Calculated properties

OH-terminated α-cristobalite SiO₂(101) with 4.9 single Si-OH groups per nm², band of the O-H stretch of hydrogen-bonded OH bonded to Si (the lower in wavenumber of 2 such; one mode per cell) at the reacting site after the step O-H* + Hf(OMe)4 → O-Hf(OMe)3* + MeOH, A_cell = 1.6 nm²
functional: PBEsol
remark: such values missed their lab check in r2SCAN+rVV10; the product may have lower forms
harm. freq.: 3019 1/cm